GGA-PBEsol run on Sn5STe4 (R-3m), (11-20) surface, 4.4 Å film finished: E_vac − E_CBM = 3.74 eV
r2SCAN+D4 run on orthorhombic antiperovskite Sr3SiO, (001)-oriented surface, thickness t = 10.6 Å finished: E_vac − E_CBM = 1.61 eV
vdW-DF-cx run on LaSF (#187), (11-20)-oriented surface, thickness t = 8.2 Å finished: E_vac − E_CBM = 3.40 eV
HSE06 hybrid DFT run on WTe2 (#187), nanosheet, number of layers: 3 finished: E_vac − E_CBM = 3.56 eV
GGA-PBEsol run on TlO3Cl (#160), (11-20)-oriented surface, thickness t = 11.9 Å finished: E_vac − E_CBM = 2.46 eV
r2SCAN+D3(BJ) run on Ti2Pt3Se10 (#12), nanosheet, number of layers: 2 finished: E_vac − E_CBM = 5.04 eV
r2SCAN meta-GGA run on orthorhombic BaVS3, (110)-oriented surface, thickness t = 11.5 Å (remark: doubtful: this method may have relaxed the cell to another structure than the given one) finished: E_vac − E_CBM = 3.30 eV
HSE06 hybrid DFT run on KGeVCl6 (#149), (11-20)-oriented surface, thickness t = 6.5 Å finished: E_vac − E_CBM = 4.01 eV